Simulation summary

## reaction Ru(EtCp)2* → Ru(cyclo[C(CHCH3)CHCHCHCH])(EtCp)* + H* on Ru(0001) precovered with 1.3 (EtCp) per nm², periodic surface cell of 1.59 square nanometres
rev-vdW-DF2 results
C–H distance in the transition state, breaking bond: 1.44 Å
magnitude of the imaginary frequency at the transition state in the rigid-slab approximation: 830 cm-1
q_Bader(ads) at the TS: -0.18 e
ZPVE correction to the forward barrier height: -0.15 eV

## elementary step CH3N* + * → CH2N* + H* on Mo(111)
rev-vdW-DF2 results
C–H distance in the transition state, breaking bond: 1.53 Å
magnitude of the imaginary frequency at the transition state in the rigid-slab approximation: 1010 cm-1
q_Bader(ads) at the TS: -1.16 e
ZPVE correction to the forward barrier height: -0.14 eV

## CNC(CH3)NC + O → CNC(CH2)NC + OH reaction with all species adsorbed on Rh(111)
rev-vdW-DF2 results
C–H distance in the transition state, breaking bond: 1.50 Å
H-O bond length in the transition state (forming bond): 1.17 Å
magnitude of the imaginary frequency at the transition state in the rigid-slab approximation: 1169 cm-1
q_Bader(ads) at the TS: -1.17 e
ZPVE correction to the forward barrier height: -0.16 eV